Computed values

| crystal | space group | method | remark | calculated energy gap [eV] |
|---|---|---|---|---|
| tetragonal Rb$_{4}$ZnSbCl$_{3}$ | P4/nmm, #129 | HSE | - | 0.0 |
| orthorhombic indium oxide bromide | Pmmn, #59 | r2SCAN+rVV10 | - | 2.7 |
| trigonal Dy$_{2}$CCl$_{2}$ | P$\bar{3}$m1, #164 | HSE | 4f levels left out | 1.5 |
| tetragonal LiBa$_{2}$ScPb$_{2}$ | P$\bar{4}$m2, #115 | r²SCAN | - | 0.2 |